crystal; space group; case; theory; result
tantalum rhenium phosphide (TaReP); Pnma; wavelength: 633, thickness: 10; DFT (PBEsol); "metric chroma (C*) 3; total solar absorptance of a smooth, flat surface 42 %; luminous transmittance in daylight (10 nm film) 21 %; width of the spectral range with hyperbolic behavior 0.00 eV; polarization-dependent reflectance difference (633 nm) 4 points"
intermetallic MgCuAl; Pnma; wavelength: 633, thickness: 10; DFT (r2SCAN); "metric chroma (C*) 2; total solar absorptance of a smooth, flat surface 25 %; luminous transmittance in daylight (10 nm film) 16 %; width of the spectral range with hyperbolic behavior 0.00 eV; polarization-dependent reflectance difference (633 nm) 12 points; average 400–700 nm optical absorption per particle volume for a small spherical nanoparticle in water 11.0 μm² per μm³"
intermetallic PdAu2; I4/mmm; wavelength: 633, thickness: 10; DFT (r2SCAN); "metric chroma (C*) 4; total solar absorptance of a smooth, flat surface 33 %; luminous transmittance in daylight (10 nm film) 29 %; width of the spectral range with hyperbolic behavior 0.00 eV; polarization-dependent reflectance difference (633 nm) 1 points"
copper selenide (Cu3Se8); R-3; -; DFT (r2SCAN); "metric chroma (C*) 15; lightness index L* 58; CIELAB red–green component -3; yellowness (b*) -15; total solar absorptance of a smooth, flat surface 54 %; luminous transmittance in daylight (200 nm film) 1 %"
SrIn5Sn2; I4/mmm; wavelength: 532, thickness: 10; DFT (PBEsol); "metric chroma (C*) 1; total solar absorptance of a smooth, flat surface 15 %; luminous transmittance in daylight (10 nm film) 19 %; width of the spectral range with hyperbolic behavior 0.00 eV; polarization-dependent reflectance difference (532 nm) 1 points"
B2 CaTl; -; wavelength: 633, thickness: 10; r2SCAN+rVV10; "metric chroma (C*) 19; total solar absorptance of a smooth, flat surface 26 %; luminous transmittance in daylight (10 nm film) 50 %; width of the spectral range with hyperbolic behavior 0.00 eV; polarization-dependent reflectance difference (633 nm) 0 points"
AcTe3S; P4/nmm; wavelength: 633, thickness: 10; DFT (r2SCAN); "metric chroma (C*) 6; total solar absorptance of a smooth, flat surface 38 %; daylight transmission through a film of thickness 10 nm 56 %; width of the spectral range with hyperbolic behavior 2.95 eV"
strontium mercury telluride (SrHg6Te); Cmcm; wavelength: 633, thickness: 10; r2SCAN+rVV10; "metric chroma (C*) 7; total solar absorptance of a smooth, flat surface 49 %; luminous transmittance in daylight (10 nm film) 18 %; width of the spectral range with hyperbolic behavior 0.55 eV; polarization-dependent reflectance difference (633 nm) 1 points"
intermetallic SrTl2Pb; P4/mmm; wavelength: 532, thickness: 10; DFT (PBEsol); "metric chroma (C*) 4; total solar absorptance of a smooth, flat surface 19 %; luminous transmittance in daylight (10 nm film) 29 %; width of the spectral range with hyperbolic behavior 0.00 eV; polarization-dependent reflectance difference (532 nm) 1 points"
intermetallic CaLuPd2; Fm-3m; wavelength: 633, thickness: 10; DFT (PBEsol); "metric chroma (C*) 20; total solar absorptance of a smooth, flat surface 34 %; luminous transmittance in daylight (10 nm film) 52 %; width of the spectral range with hyperbolic behavior 0.00 eV; polarization-dependent reflectance difference (633 nm) 0 points; average 400–700 nm optical absorption per particle volume for a small spherical nanoparticle in water 36.2 μm² per μm³"
TlIr2O4; P2/m; -; DFT (r2SCAN); "metric chroma (C*) 7; lightness index L* 52; CIELAB red–green component -3; yellowness (b*) -7; lowest of the three principal plasma energies 0.49 eV; total solar absorptance of a smooth, flat surface 78 %"
Y3H4Cl2; P-3m1; wavelength: 633, thickness: 10; DFT (PBE); "metric chroma (C*) 6; total solar absorptance of a smooth, flat surface 66 %; daylight transmission through a film of thickness 10 nm 56 %; width of the spectral range with hyperbolic behavior 0.31 eV"
YMg2Ru2; I4/mmm; wavelength: 633, thickness: 10; DFT (PBEsol); "metric chroma (C*) 10; total solar absorptance of a smooth, flat surface 39 %; luminous transmittance in daylight (10 nm film) 38 %; width of the spectral range with hyperbolic behavior 0.00 eV; polarization-dependent reflectance difference (633 nm) 22 points; average 400–700 nm optical absorption per particle volume for a small spherical nanoparticle in water 19.0 μm² per μm³"
zinc carbide (ZnC2); P-3m1; wavelength: 633, thickness: 10; DFT (r2SCAN); "metric chroma (C*) 7; total solar absorptance of a smooth, flat surface 51 %; luminous transmittance in daylight (10 nm film) 47 %; width of the spectral range with hyperbolic behavior 1.21 eV; polarization-dependent reflectance difference (633 nm) 6 points"
intermetallic ReCuAl; P4/nmm; wavelength: 633, thickness: 10; r2SCAN+rVV10; "metric chroma (C*) 8; total solar absorptance of a smooth, flat surface 49 %; luminous transmittance in daylight (10 nm film) 26 %; width of the spectral range with hyperbolic behavior 0.00 eV; polarization-dependent reflectance difference (633 nm) 9 points"
Pd2SnPo; P-6m2; wavelength: 633, thickness: 10; DFT (PBE); "metric chroma (C*) 11; total solar absorptance of a smooth, flat surface 33 %; daylight transmission through a film of thickness 10 nm 27 %; width of the spectral range with hyperbolic behavior 0.00 eV"
B2 RuAl; Pm-3m; wavelength: 800, thickness: 10; DFT (PBEsol); "metric chroma (C*) 20; total solar absorptance of a smooth, flat surface 32 %; daylight transmission through a film of thickness 10 nm 58 %; width of the spectral range with hyperbolic behavior 0.00 eV"
palladium boride (Pd2B); P-3m1; wavelength: 633, thickness: 10; DFT (PBEsol); "metric chroma (C*) 5; total solar absorptance of a smooth, flat surface 40 %; luminous transmittance in daylight (10 nm film) 35 %; width of the spectral range with hyperbolic behavior 0.00 eV; polarization-dependent reflectance difference (633 nm) 6 points"
NbSbSeS; P3m1; wavelength: 633, thickness: 10; DFT (r2SCAN); "metric chroma (C*) 4; total solar absorptance of a smooth, flat surface 46 %; luminous transmittance in daylight (10 nm film) 32 %; width of the spectral range with hyperbolic behavior 0.77 eV; polarization-dependent reflectance difference (633 nm) 10 points"
LiScCu2; Fm-3m; wavelength: 633, thickness: 10; DFT (PBE); "metric chroma (C*) 1; total solar absorptance of a smooth, flat surface 33 %; luminous transmittance in daylight (10 nm film) 43 %; width of the spectral range with hyperbolic behavior 0.00 eV; polarization-dependent reflectance difference (633 nm) 0 points; average 400–700 nm optical absorption per particle volume for a small spherical nanoparticle in water 30.2 μm² per μm³"
intermetallic MgCuSn; P4/nmm; wavelength: 633, thickness: 10; DFT (PBEsol); "metric chroma (C*) 18; total solar absorptance of a smooth, flat surface 37 %; daylight transmission through a film of thickness 10 nm 21 %; width of the spectral range with hyperbolic behavior 0.00 eV"
intermetallic PdSn; Pm-3m; wavelength: 633, thickness: 10; DFT (PBE); "metric chroma (C*) 12; total solar absorptance of a smooth, flat surface 28 %; daylight transmission through a film of thickness 10 nm 37 %; width of the spectral range with hyperbolic behavior 0.00 eV"